1. hexagonal GaN [#186], boron on the gallium sublattice at a threading edge dislocation with b = 1/3⟨11-20⟩, Burgers vector 1/3⟨11-20⟩, line along [0001], glide plane (1-100), core structure: 8 ring, one defect per 10.4 Å of line: dielectric-dependent r2SCAN hybrid on r2SCAN geometries (remark: the same calculation in r2SCAN missed its lab check in Si) defect–dislocation interaction energy at defect charge q = 0, with attraction counted as positive 3.99 eV
2. Mo [Im-3m], Pd on Mo's site at the ⟨100⟩ edge dislocation, Burgers vector ⟨100⟩, line along ⟨011⟩, glide plane (011), one defect per 8.9 Å of line: RPBE on PBEsol geometries (remark: the same calculation in r2SCAN missed its lab check in other metals) binding energy to the dislocation (positive = attractive) 1.18 eV